Simulation summary

Calculations on the 12 Ga atoms in a-In–Ga–Zn–O with cation ratio In:Ga:Zn = 4:1:1 (quenched sample no. 1, free of defects) with LAK on r2SCAN geometries (remark: such values missed their lab check; a learned potential made the glass) yield a mean size of the quadrupole coupling C_Q of ⁷¹Ga (over all) of 17.6 MHz, a mean size of the quadrupole coupling C_Q of ⁷¹Ga (over the 6 bonded to 4 O) of 17.7 MHz and a mean size of the quadrupole coupling C_Q of ⁷¹Ga (over the 6 bonded to 5 O) of 17.5 MHz. With r2SCAN with semicore states, we obtain for the 24 Ga atoms in low-density amorphous InGaZnO4 (5.24 g/cm³) (quenched sample no. 5, free of defects) (remark: such values missed their lab check; a learned potential made the glass) a mean size of the quadrupole coupling C_Q of ⁷¹Ga (over all) of 16.1 MHz and a mean size of the quadrupole coupling C_Q of ⁷¹Ga (over the 23 bonded to 4 O) of 16.3 MHz. Calculations on the 48 Ga atoms in amorphous In-Ga-Zn oxide (In:Ga:Zn = 1:4:1) (defect-free, quenched sample 1) with HSE06 on r2SCAN geometries (remark: such values missed their lab check; a learned potential made the glass) yield a mean size of the quadrupole coupling C_Q of ⁷¹Ga (over all) of 16.6 MHz, a mean size of the quadrupole coupling C_Q of ⁷¹Ga (over the 30 bonded to 4 O) of 16.2 MHz, a mean size of the quadrupole coupling C_Q of ⁷¹Ga (over the 15 bonded to 5 O) of 18.4 MHz and a mean size of the quadrupole coupling C_Q of ⁷¹Ga (over the 3 bonded to 6 O) of 11.1 MHz. Calculations on the 14 Ga atoms in a-In–Ga–Zn–O with cation ratio In:Ga:Zn = 2:1:2 (quenched sample no. 4, free of defects) with r2SCAN with semicore states (remark: such values missed their lab check; a learned potential made the glass) yield a mean size of the quadrupole coupling C_Q of ⁷¹Ga (over all) of 17.3 MHz, a mean size of the quadrupole coupling C_Q of ⁷¹Ga (over the 10 bonded to 4 O) of 17.3 MHz and a mean size of the quadrupole coupling C_Q of ⁷¹Ga (over the 3 bonded to 5 O) of 18.2 MHz. Calculations on the 60 Ga atoms in In-Ga-O in the amorphous phase (In:Ga at. ratio 1:5) (quenched sample no. 2, free of defects) with HSE06 on r2SCAN geometries (remark: such values missed their lab check; a learned potential made the glass) yield a mean size of the quadrupole coupling C_Q of ⁷¹Ga (over all) of 16.7 MHz, a mean size of the quadrupole coupling C_Q of ⁷¹Ga (over the 34 bonded to 4 O) of 16.4 MHz, a mean size of the quadrupole coupling C_Q of ⁷¹Ga (over the 20 bonded to 5 O) of 18.5 MHz and a mean size of the quadrupole coupling C_Q of ⁷¹Ga (over the 6 bonded to 6 O) of 12.2 MHz. Calculations on the 14 Ga atoms in a-In–Ga–Zn–O with cation ratio In:Ga:Zn = 3:1:1 (quenched sample no. 4, free of defects) with HSE06 on r2SCAN geometries (remark: such values missed their lab check; a learned potential made the glass) yield a mean size of the quadrupole coupling C_Q of ⁷¹Ga (over all) of 20.7 MHz and a mean size of the quadrupole coupling C_Q of ⁷¹Ga (over the 12 bonded to 4 O) of 22.0 MHz. Calculations on the 18 Ga atoms in a-In–Ga–Zn–O with cation ratio In:Ga:Zn = 1:1:2 (quenched sample no. 3, free of defects) with LAK on r2SCAN geometries (remark: such values missed their lab check; a learned potential made the glass) yield a mean size of the quadrupole coupling C_Q of ⁷¹Ga (over all) of 17.0 MHz, a mean size of the quadrupole coupling C_Q of ⁷¹Ga (over the 13 bonded to 4 O) of 15.3 MHz and a mean size of the quadrupole coupling C_Q of ⁷¹Ga (over the 5 bonded to 5 O) of 21.5 MHz.